Computed values

We ran MACE-MPA-0 (machine-learned potential) on CoNiCu5 (C2/c) and found that its G_VRH is 57.74 GPa, its E_Hill is 152.9 GPa, its ω_max(Γ) of the simulation cell is 248.0 cm-1, its excess enthalpy over a mechanical mixture of Immm Co₂Cu₅ and Immm Ni₂Cu₅ is 11.32 meV atom⁻¹, its ν_VRH is 0.324 and its polycrystalline longitudinal sound velocity is 5.008 km/s. When CaLa2ThN4 (I4/mmm) is calculated with PBEsol, the G_VRH is 64.45 GPa, the E_Hill is 166.5 GPa, the elastic stiffness constant C11 is 221.2 GPa, the elastic stiffness constant C12 is 109.0 GPa, the elastic stiffness constant C13 is 90.77 GPa and the elastic stiffness constant C33 is 184.7 GPa. When Ba₄NaAgLi₂Te₄F₄ (I4̄2m) is calculated with PET-MAD-S 1.6 (machine-learned potential), the G_VRH is 20.91 GPa, the E_Hill is 53.11 GPa, the ω_max(Γ) of the simulation cell is 306.2 cm-1, the excess enthalpy over a mechanical mixture of P4̄m2 Ba₂AgLiTe₂F₂ and P4̄m2 Ba₂NaLiTe₂F₂ is 1.918 meV atom⁻¹, the ν_VRH is 0.270 and the polycrystalline longitudinal sound velocity is 3.573 km/s. We ran PET-MAD-S 1.6+D3(BJ) (machine-learned potential) on GaAl₂BN₄ (I4̄) and found that its G_VRH is 153.9 GPa, its E_Hill is 377.4 GPa, its elastic stiffness constant C11 is 366.1 GPa, its elastic stiffness constant C12 is 158.7 GPa, its elastic stiffness constant C13 is 168.1 GPa and its elastic stiffness constant C33 is 343.4 GPa. When TiRu₃Al₂ (P3̄m1) is calculated with PET-OMat-S (machine-learned potential), the G_VRH is 91.22 GPa, the E_Hill is 237.3 GPa, the elastic stiffness constant C11 is 321.2 GPa, the elastic stiffness constant C12 is 137.2 GPa, the elastic stiffness constant C13 is 135.5 GPa and the elastic stiffness constant C33 is 328.3 GPa. When Zr₃Se₂ (I4/mmm) is calculated with PET-MAD-S 1.6 (machine-learned potential), the G_VRH is 42.14 GPa, the E_Hill is 106.3 GPa, the elastic stiffness constant C11 is 171.8 GPa, the elastic stiffness constant C12 is 96.32 GPa, the elastic stiffness constant C13 is 37.62 GPa and the elastic stiffness constant C33 is 74.17 GPa. We ran PBEsol on Al₂Ti₂GeO₉ (C2/m) and found that its G_VRH is 71.05 GPa, its E_Hill is 184.5 GPa and its ν_VRH is 0.299. When Ga₂PAs (Pmc2₁) is calculated with HSE06, the G_VRH is 51.74 GPa, the E_Hill is 126.5 GPa, the ν_VRH is 0.223, the calculated Vickers hardness (empirical relation) is 7.813 GPa, the polycrystalline longitudinal sound velocity is 5.545 km/s and the transverse elastic wave velocity in the polycrystal is 3.313 km/s. We ran PBEsol on NbAu₂ (I4/mmm) and found that its G_VRH is 53.27 GPa, its E_Hill is 146.0 GPa, its elastic stiffness constant C11 is 233.5 GPa, its elastic stiffness constant C12 is 157.1 GPa, its elastic stiffness constant C13 is 166.2 GPa and its elastic stiffness constant C33 is 247.8 GPa. When Ag₂ZnSnS₄ (I4̄2m) is calculated with r2SCAN, the G_VRH is 17.96 GPa, the E_Hill is 49.13 GPa, the elastic stiffness constant C11 is 72.20 GPa, the elastic stiffness constant C12 is 55.39 GPa, the elastic stiffness constant C13 is 54.34 GPa and the elastic stiffness constant C33 is 86.88 GPa. When TaMn₄Cr (Amm2) is calculated with PET-OMat-S (machine-learned potential), the G_VRH is 94.03 GPa, the E_Hill is 229.9 GPa, the ω_max(Γ) of the simulation cell is 280.2 cm-1, the excess enthalpy over a mechanical mixture of Cmmm TaCr₅ and Cmmm TaMn₅ is -20.82 meV atom⁻¹, the ν_VRH is 0.223 and the polycrystalline longitudinal sound velocity is 5.119 km/s. When MgPb₃Sn₂Se₆ (P3m1) is calculated with PBEsol, the G_VRH is 29.73 GPa, the E_Hill is 75.81 GPa, the elastic stiffness constant C11 is 91.11 GPa, the elastic stiffness constant C12 is 33.29 GPa and the elastic stiffness constant C13 is 43.43 GPa.